{"compound": "Ti diffusion along the Σ5 (210)[001] symmetric tilt grain boundary in bcc W", "method": "GGA-PBEsol", "remark": "the same calculation in r2SCAN missed its lab check", "segregation energy relative to the most stable site in bulk W (negative = favourable) [eV]": 0.00}